{"compound": "Cr₅Te₄Se₄", "space_group": "C2/m", "method": "r2SCAN meta-GGA", "elastic constant (C46) [GPa]": -3.5}
{"compound": "Ag₃AuIn", "space_group": "Pnma", "method": "r2SCAN meta-GGA", "states at the Fermi level per eV per atom of its element (Ag 4d)": 0.051, "states at the Fermi level per eV per atom of its element (Au 5d)": 0.082, "states at the Fermi level per eV per atom of its element (In 5s)": 0.16, "states at the Fermi level per eV per atom of its element (In 5p)": 0.47}
{"compound": "Y₃Rh₂Ir", "space_group": "P4/mmm", "method": "r2SCAN meta-GGA", "permittivity at 633 nm (ε1)": -6.5, "permittivity at 633 nm (ε2)": 9.5}
{"compound": "RbCuCl3", "space_group": "P63/mmc", "method": "r²SCAN+rVV10", "nearest neighbours (Cu–Cl) [Å]": 2.42, "nearest neighbours (Rb–Cl) [Å]": 3.43}